Simulation summary

crystal, space group, case, method, remark, interstitial helium binding energy [eV], ΔV on adding one He atom [Å3]
Sr2IrO3, Immm, interstitial helium atom (He_i), r²SCAN, in a cell of 24 atoms, -1.14, 4.8